First-principles data

β-silicon nitride, Mg-for-Si substitution paired with a Si-on-N antisite defect, charge +1, Cs symmetry, local vibrational mode: the only one, mostly of atoms other than the defect's Si, in a phonon gap; RPBE at r²SCAN's lattice (remark: its lab check passed, but had no case like this); harmonic frequency ω: 791 1/cm
gaseous AlFI2, name: fluorodiiodoaluminium; ωB97X-D3(BJ); harmonic vibrational wavenumber (mode 1 of 6, in increasing order): 76 1/cm; harmonic vibrational wavenumber (mode 2 of 6, in increasing order): 160 1/cm; harmonic vibrational wavenumber (mode 3 of 6, in increasing order): 195 1/cm; harmonic vibrational wavenumber (mode 4 of 6, in increasing order): 262 1/cm; harmonic vibrational wavenumber (mode 5 of 6, in increasing order): 482 1/cm; harmonic vibrational wavenumber (mode 6 of 6, in increasing order): 866 1/cm